First-principles data

DFT-r2SCAN gives Gd15YO20Se4 [Pm, no. 6] a computed energy gap of 2.56 eV.